Calculated properties

| formula | symmetry | theory | result |
|---|---|---|---|
| La2Co4GaAl | P-3m1 | r2SCAN meta-GGA | unscreened plasma energy of the conduction electrons 3.84 eV; unscreened plasma energy (minimum over polarisation directions) 3.26 eV; position of the lowest plasmon resonance 12.62 eV; localised surface plasmon Q factor (−ε1/ε2) for 633 nm light 0.39; solar absorptance of an opaque sample 42 %; daylight transmission at 10 nm thickness 32 % |
| BiRhLa | No. 62 | r2SCAN meta-GGA | unscreened plasma energy of the conduction electrons 2.94 eV; unscreened plasma energy (minimum over polarisation directions) 2.77 eV; position of the lowest plasmon resonance 12.14 eV; solar absorptance of an opaque sample 54 %; daylight transmission at 10 nm thickness 29 %; width of the photon-energy range with hyperbolic dispersion 0.00 eV |
| La₈GeSe₃S₄ | No. 166 | r²SCAN+rVV10 | unscreened plasma energy of the conduction electrons 3.26 eV; unscreened plasma energy (minimum over polarisation directions) 3.02 eV; position of the lowest plasmon resonance 11.75 eV; solar absorptance of an opaque sample 52 %; daylight transmission at 10 nm thickness 64 %; width of the photon-energy range with hyperbolic dispersion 0.00 eV |
| AlRh₂Mg₃Y₃ | No. 189 | r2SCAN meta-GGA | unscreened plasma energy of the conduction electrons 3.74 eV; unscreened plasma energy (minimum over polarisation directions) 2.92 eV; position of the lowest plasmon resonance 12.69 eV; localised surface plasmon Q factor (−ε1/ε2) for 633 nm light 0.26; solar absorptance of an opaque sample 36 %; daylight transmission at 10 nm thickness 22 % |